DFT results

According to transition-state theory on optB88-vdW//r²SCAN+rVV10, the reaction N-H* + MoCl5 → N-MoCl4* + HCl on α-cristobalite SiO<sub>2</sub>(101) surface with 4.9 NH<sub>2</sub> groups per nm² (lateral cell area 1.63 nm², under 10 Pa of gas) (remark: r2SCAN+rVV10 missed its lab check on sticking probabilities; the slab has a lower form; the surface is metastable, as it has a lower form) has an Arrhenius E<sub>a</sub> of the reaction from the adsorbed state at 250 °C of 0.48 eV, a log10[k(250 °C)/s⁻¹] for the adsorbed precursor state reacting of 7.7 and a decadic logarithm of the reaction probability per incident molecule at 250 °C of 0.0.